{"compound": "alpha-Al2O3", "system": "Ga_Al-Va_O complex, q = -2", "method": "r2SCAN", "remark": "such values missed their lab check, which had only other elements", "Al 2p XPS binding energy shift from the pristine host (initial-state approximation, one atom 2.5 Å away from the defect center) [eV]": -1.71, "initial-state ΔBE(Al 2p) w.r.t. perfect crystal (one atom at r = 2.8 Å from defect center, 3rd highest value of 3 site types at this r) [eV]": -2.00, "aluminum 2p initial-state chemical shift in binding energy, referenced to the perfect lattice, for the atom with the 2nd highest value among 3 distinct kinds lying 2.8 Å from the centre of the defect [eV]": -1.21, "initial-state Al 2p core-level binding-energy shift relative to the perfect crystal (single atom 2.8 Å from the defect center, highest value among 3 inequivalent sites at that distance) [eV]": -0.70, "Al 2p XPS binding energy shift from the pristine host (initial-state approximation, one atom 3.0 Å away from the defect center) [eV]": -0.48, "Al 2p XPS binding energy shift from the pristine host (initial-state approximation, one atom 3.1 Å away from the defect center) [eV]": -1.09}